Computed values

compound, space group, case, theory, remark, result
RbO8, P-1, "Ba substituting for Rb, 16.7% Ba", v2-sregTM, -, electronic DOS in a window of about ±0.4 eV centered on the Fermi energy 0.372 states/eV per atom
Ti7VSi8, Pmmm, -, optB86b-vdW, -, electronic DOS in a window of about ±0.4 eV centered on the Fermi energy 0.658 states/eV per atom
triclinic Ni3Si4, "P-1, no. 2", "neutral Ni vacancy (V_Ni) (10-fold site), 35 atoms per supercell", HSE06, -, electronic DOS in a window of about ±0.4 eV centered on the Fermi energy 0.258 states/eV per atom
trigonal In2Bi2Te5, "P-3m1, no. 164", "substitutional Sn on the In site (Sn_In), 1 in every 8 substituted", rVV10, doubtful, electronic DOS in a window of about ±0.4 eV centered on the Fermi energy 0.392 states/eV per atom
rhombohedral Ti2AgAl3, "R-3m, no. 166", "substitutional Hg on the Al site (Hg_Al), 1 in every 12 substituted", HSE06, -, electronic DOS in a window of about ±0.4 eV centered on the Fermi energy 0.340 states/eV per atom; degree of spin polarisation around EF -30.00 %; cell spin magnetic moment 8.932 μ_B; max. atomic spin moment ms 1.107 μ_B
hexagonal ScTiNi, "P-62m, no. 189", "substitutional Nb on the Sc site (Nb_Sc), 1 in every 9 substituted", HISS, -, electronic DOS in a window of about ±0.4 eV centered on the Fermi energy 0.416 states/eV per atom
trigonal TaPt2S2Se4, "P3m1, no. 156", "neutral antisite Ta on the Pt sublattice (Ta_Pt) (next to 3 S and 3 Se), 36 atoms per supercell", HSE12s, -, electronic DOS in a window of about ±0.4 eV centered on the Fermi energy 0.301 states/eV per atom
orthorhombic Sc6IrCo5, "Cmmm, no. 65", -, PBEsol, -, electronic DOS in a window of about ±0.4 eV centered on the Fermi energy 0.507 states/eV per atom; degree of spin polarisation around EF 5.85 %; arithmetic mean of the Voigt and Reuss shear moduli 61.49 GPa; Young's modulus (Voigt–Reuss–Hill average) 160.3 GPa; max. atomic spin moment ms 0.242 μ_B; Poisson's ratio νH in the Hill approximation 0.303
Ti2Ni-type Hf2Rh, -, "substitutional Ti on the Hf site (Ti_Hf) (6-fold site), 1 in every 16 substituted", HSE12s, -, electronic DOS in a window of about ±0.4 eV centered on the Fermi energy 0.665 states/eV per atom
Fe4Pt, I4/m, -, HSE06, -, electronic DOS in a window of about ±0.4 eV centered on the Fermi energy 0.344 states/eV per atom; degree of spin polarisation around EF -36.96 %; max. atomic spin moment ms 3.148 μ_B
monoclinic Au2Cu3InSn6, "Cm, no. 8", "neutral Sn vacancy (V_Sn) (next to 4 Cu), 36 atoms per supercell", PBEsol, -, electronic DOS in a window of about ±0.4 eV centered on the Fermi energy 0.394 states/eV per atom
trigonal Zr6MnSi2, "P31m, no. 157", "neutral Mn self-interstitial (Mn_i), 27 atoms per supercell", HSE06, -, electronic DOS in a window of about ±0.4 eV centered on the Fermi energy 0.587 states/eV per atom
triclinic Y4AlCl5, "P-1, no. 2", "neutral Al self-interstitial (Al_i), 30 atoms per supercell", r²SCAN+SOC, -, electronic DOS in a window of about ±0.4 eV centered on the Fermi energy 0.392 states/eV per atom
trigonal PtNiCuAl3, "P3m1, no. 156", "neutral antisite Cu on the Pt sublattice (Cu_Pt), 36 atoms per supercell", LDA, -, electronic DOS in a window of about ±0.4 eV centered on the Fermi energy 0.267 states/eV per atom
orthorhombic SrNiRuGe2, "F222, no. 22", -, rev-vdW-DF2, -, electronic DOS in a window of about ±0.4 eV centered on the Fermi energy 0.452 states/eV per atom
trigonal Hf4ZrTiN6, "P3, no. 143", "neutral antisite Ti on the Hf sublattice (Ti_Hf) (site 1 of 2), 36 atoms per supercell", PBEsol, -, electronic DOS in a window of about ±0.4 eV centered on the Fermi energy 0.291 states/eV per atom